{"compound": "Cu4HfSc3", "space_group": "R-3m", "method": "r2SCAN", "interband ε2 (0.5 eV)": 71, "interband ε2 (0.75 eV)": 43, "interband ε2 (1 eV)": 19, "interband ε2 (1.25 eV)": 12, "interband ε2 (1.5 eV)": 9.4, "interband ε2 (2 eV)": 8.6}
{"compound": "Cs2Ba3I8", "space_group": "C2/m", "method": "r2SCAN+rVV10", "field gradient Vzz (Cs) [×10²¹ V/m²]": -1.86, "field gradient's asymmetry (Cs)": 0.08, "quadrupole coupling size (Cs) [MHz]": 0.154, "highest NQR line (Cs) [MHz]": 0.033}
{"compound": "C10H6Cl2O2", "space_group": "P2_12_12_1", "method": "r2SCAN+rVV10", "nearest neighbours (H–O) [Å]": 0.97, "nearest neighbours (C–H) [Å]": 1.08, "nearest neighbours (C–O) [Å]": 1.35, "nearest neighbours (C–C) [Å]": 1.37, "nearest neighbours (C–Cl) [Å]": 1.73}
{"compound": "ScY2LaSb4", "space_group": "P2/m", "method": "r2SCAN+rVV10", "states at Fermi level with spin-orbit coupling [per eV per atom]": 0.13}